PET-MAD-S 1.6+D3(BJ) (machine-learned potential) gives Mg2RbAgF6 [P4/mmm] (1:1 superlattice) an incompressibility of 87 GPa.
DFT-LDA gives CdHgZn2Te4 [P3m1] (1:1 superlattice) an incompressibility of 49 GPa.
GFN1-xTB (tight binding) gives NbMoSe2S2 [Cm] (1:1 superlattice) an incompressibility of 64 GPa.
Stillinger-Weber (force field) gives CdHgSTe [R3m] an incompressibility of 48 GPa.
EAM (force field) predicts that CoPtNi2 [P2/m] has an incompressibility of 201 GPa.
MACE-MPA-0 (machine-learned potential) predicts that WGeSi [I4mm] has an incompressibility of 214 GPa.
SevenNet-l3i5 (machine-learned potential) predicts that ScInGa2O6 [R3] (1:1 superlattice) has an incompressibility of 160 GPa.
MACE-MPA-0 (machine-learned potential) predicts that Ga6As4BiSb [Pmn21] (2:2 superlattice) has an incompressibility of 51 GPa.
PET-OMat-S (machine-learned potential) predicts that TiSnO4 [P-421m] (2:2 superlattice) has an incompressibility of 185 GPa.
GGA-PBEsol predicts that LaThAg4 [P6/mmm] (1 + 1 superlattice) has an incompressibility of 74 GPa.
MACE-MPA-0 (machine-learned potential) gives MgScAu6 [P-3m1] (2 + 2 superlattice) an incompressibility of 109 GPa.
MACE-MPA-0 (machine-learned potential) gives TiNbCo2Pt2Al2 [Pmmm] (1:1 superlattice) an incompressibility of 190 GPa.
MACE-MPA-0 (machine-learned potential) gives ZrTaCP [P4/mmm] an incompressibility of 177 GPa.
GFN1-xTB (tight binding) predicts that Al2Ga2P2AsSb [Cm] (2:2 superlattice) has an incompressibility of 66 GPa.
PET-OMat-S+D3(BJ) (machine-learned potential) predicts that MoSTe [R3m] has an incompressibility of 71 GPa.
PET-OMat-S (machine-learned potential) predicts that AlGaAsSb [Pm] (1:1 superlattice) has an incompressibility of 53 GPa.
GGA-PBEsol gives LaScAl2O6 [P4/mmm] (1:1 superlattice) an incompressibility of 212 GPa.
SevenNet-l3i5 (machine-learned potential) predicts that MoWAl2N4 [P3m1] (1 + 1 superlattice) has an incompressibility of 206 GPa.
PET-OMat-S (machine-learned potential) gives BaNiPdAs2 [P21/m] (1:1 superlattice) an incompressibility of 51 GPa.
PET-OMAD-S (machine-learned potential) predicts that ordered Mo0.5W0.5O3 [P21/m] (2:2 superlattice) has an incompressibility of 142 GPa.
MACE-MPA-0 (machine-learned potential) gives Ta2Nb4C3N3 [Pm] (1:1 superlattice) an incompressibility of 328 GPa.
SevenNet-0 (machine-learned potential) predicts that tungsten digermanide [I4/mmm] has an incompressibility of 166 GPa.
MEAM (force field) gives MnNi6Co [Amm2] an incompressibility of 186 GPa.
MACE-MPA-0 (machine-learned potential) gives WMoP2Sb2 [Cm] an incompressibility of 123 GPa.
PBEsol+D3(BJ) predicts that InGaPAs [Pmm2] (1:1 superlattice) has an incompressibility of 72 GPa.
PET-MAD-S 1.6+D3(BJ) (machine-learned potential) gives SnGeS2Se2 [P3m1] (2:2 superlattice) an incompressibility of 38 GPa.
MEAM (force field) predicts that MnFeCo [I4mm] has an incompressibility of 175 GPa.
MACE-MPA-0 (machine-learned potential) predicts that La4BiSbO4 [P4/mmm] (1:1 superlattice) has an incompressibility of 70 GPa.
GGA-PBEsol gives Pb2Sn2TeSSe2 [P4/mmm] (1 + 1 superlattice) an incompressibility of 53 GPa.
PET-OMat-S (machine-learned potential) gives Co2Pt2CuNi [Pmn21] (2:2 superlattice) an incompressibility of 188 GPa.
PET-MAD-S 1.6 (machine-learned potential) gives HfWN2 [P-6m2] an incompressibility of 285 GPa.
GFN1-xTB (tight binding) predicts that ordered NiSi0.75Ge0.25 [Pm] (remark: doubtful: it relaxed to a cell whose proportions differ from the given one's by over 8%) has an incompressibility of 91 GPa.